Simulation summary

Formula  System  Method  Remark  Eb of the pristine domain wall (same wall area) [eV]
Sc substituting for Hf at the 180° domain wall on (010) in ferroelectric orthorhombic (Pca2_1) HfO2  locally Pbca boundary, tetragonal motif reversed, polar layers not offset, defect with charge -1 at (0, 0, 0) in the paraelectric parent cell, 53 Å² of boundary per defect, boundary motion via O ions crossing the metal-atom plane  r2SCAN on r2SCAN+rVV10 geometries  not checked against measurements  0.856
Hf-on-Nb substitutional defect at the 180° ferroelectric domain wall parallel to (11-20) in R3c LiNbO3  Y-wall, charge state -1, defect site (0, 0, 0) in rhombohedral coordinates of the non-polar reference structure, 82 Å² wall area per defect  LDA on r2SCAN+rVV10 geometries  not checked against measurements  0.141
V_O–La_Hf defect associate at the (011) wall between head-to-tail 90° domains in polar Pca2₁ HfO2  a twin that exchanges b and c, by the operation (a,c,b), charge +1, defect at (0, 0, 0) and (0.25, -0.25, -0.25) of the non-polar parent's cell, 3-fold O site, one defect per 74 Å² of wall, wall moving with oxygen staying in its cation tetrahedron  LDA on r2SCAN+rVV10 geometries  not checked against measurements  0.088
Zn-on-Li substitutional defect at the 180° ferroelectric domain wall parallel to (11-20) in R3c LiNbO3  Y-wall, charge state +1, defect site (0.25, 0.25, 0.25) in rhombohedral coordinates of the non-polar reference structure, 82 Å² wall area per defect  PBEsol on r2SCAN+rVV10 geometries  not checked against measurements  0.172
N vacancy at the 180° domain wall on (21-30) in wurtzite GaN  array of kinks spaced 2.5 cells apart on an IDB*, wall moves as the kinks move, defect of charge +1, wall area 87 Å²/defect  PBEsol on r2SCAN+rVV10 geometries  not checked against measurements  1.095
Al substituting for Hf at the 180° domain wall on (010) in ferroelectric orthorhombic (Pca2_1) HfO2  locally Pbca boundary, tetragonal motif reversed, polar layers not offset, defect with charge -1 at (0, 0, 0) in the paraelectric parent cell, 53 Å² of boundary per defect, boundary motion via O ions crossing the metal-atom plane  r2SCAN+rVV10  not checked against measurements  0.826
Zr-for-Ga substitution at the (21-30) 180° domain wall of wurtzite-structure GaN  array of kinks spaced 2.5 cells apart on an IDB*, wall moves as the kinks move, defect of charge +1, wall area 87 Å²/defect  r2SCAN+rVV10  not checked against measurements  1.138
La in place of Hf at the 180° domain wall on (010) in polar orthorhombic (Pca21) Hf0.5Zr0.5O2  with the tetragonal pattern kept and the polar layers in register, cations ordered in planes that alternate along c, charge -1, defect at (0, 0, 0) of the non-polar parent's cell, one defect per 53 Å² of wall, wall moving with oxygen staying in its cation tetrahedron  LDA on r2SCAN+rVV10 geometries  not checked against measurements  0.080